Simulation summary

compound & case & theory & remark & energy cost of removal at the easiest site found, with any ligands abstracted from the surface [eV] \\
\hline
monolayer H-terminated Si(110) (one H per top Si atom) after adsorbing 1.6 HCl molecules per nm² & removal of one surface atom as SiCl2(g), surface area of 1.25 nm² per cell & RPBE//r2SCAN+rVV10 & not checked against measurements; a rebuilt layer, which a real surface needn't reach; an upper bound & 1.04 \\
bare Si0.5Ge0.5(100), with buckled dimers (p(2×2)) & removal of one surface atom as Si(g), surface area of 1.23 nm² per cell & HSE06//r2SCAN+rVV10 & not checked against measurements; an upper bound; one random arrangement of the alloy & 5.53 \\
bare Cu(111) following fluorine adsorption, 6.1 × 10¹⁴ cm⁻² F added & removal of one surface atom as CuF2(g), surface area of 0.66 nm² per cell & RPBE//r2SCAN+rVV10 & not checked against measurements; an upper bound & 2.61 \\
structurally rearranged OH-functionalized amorphous InGaZnO$_{4}$ that has adsorbed 0.9 HCl molecules per square nanometer & removal of one surface atom as H2O(g), surface area of 1.16 nm² per cell & RPBE//r2SCAN+rVV10 & not checked against measurements; a rebuilt layer, which a real surface needn't reach; an upper bound; one patch of a glass that a learned potential made & 0.39 \\
hydroxylated α-phase Al$_{2}$O$_{3}$(0001) with 15.3 bridging OH per nm², after adsorbing 1.5 HCl per nm² & removal of one surface atom as H2O(g), surface area of 1.37 nm² per cell & r2SCAN+rVV10 & not checked against measurements; an upper bound & 1.34 \\
4H-SiC(0001), with one H on each top Si atom & removal of one surface atom as SiH(g), surface area of 0.98 nm² per cell & r2SCAN+rVV10 & not checked against measurements; an upper bound; on the hexagonally stacked one of this polytype's two terraces & 9.99 \\